MoCl5* + B* → MoCl4* + BCl* on Mo(110) (23.2 B/nm² precoverage), 1.12 nm² cell by rev-vdW-DF2 (remark: this method missed its lab check on clean surfaces' barriers; an adsorbed state may be short-lived; the barrier may be too low, as DFT didn't follow the whole path; DFT didn't follow the whole path) => reverse activation energy relative to the separately adsorbed products 3.49 eV
dissociation step Rh(CO)4(ad) → Rh(CO)3(ad) + CO(ad) on Rh(111) precovered with 4.0 × 10¹⁴ CO/cm², 1.01 nm² cell by RPBE//rev-vdW-DF2 => reverse activation energy relative to the separately adsorbed products 0.26 eV
NH2 dissociation to NH + H on Ru(0001) with 5.9 preadsorbed NH per nm², 1.02 nm² cell by RPBE//rev-vdW-DF2 (remark: counts from the reactant's rearranged layer) => reverse activation energy relative to the separately adsorbed products 1.37 eV, transition-state destabilization relative to the clean surface, both energies referenced to the gas (positive = less stable) 0.45 eV